| compound | case | method | remark | segregation energy relative to the equivalent site in bulk CuAl$_{2}$ (negative if bound), most stable site [eV] |
|---|---|---|---|---|
| tungsten substituted on the Al sublattice at the symmetric (112)[1$\bar{1}$0] tilt grain boundary in θ-CuAl$_{2}$ | 1.21 solute atoms per nm² | r2SCAN | not checked against measurements; may include another fault beside the boundary; a lower structure may exist | -0.65 |